Simulation summary

Task: estimate the optB86b-vdW on r2SCAN geometries result for Ni substituting for N (NiN) in hexagonal TaN [P$\bar{6}$m2] (Δμ$_{i}$ ≤ 0 and vacancy E$_{f}$ ≥ 0 as the only bounds on the rich limits, no limits from other compounds) (remark: not checked against measurements; may not be converged with the cell's size).
Answer: solution energy (Ta-rich, Ni from bulk Ni) 5.07 eV and solution energy (N-rich, Ni from bulk Ni) 7.73 eV

Q: What does r2SCAN+rVV10 give for one CO molecule in amorphous SiO2 of low density (at one cell's lowest site, centred 3.05 Å from the nearest atom of the undisturbed glass, closest contact C to O 2.93 Å) (remark: not checked against measurements; the glass is a bond-switching model)?
A: The solution energy (from the free gas, negative if bound) is -0.27 eV and the zero-point correction to the solution energy is 0.03 eV.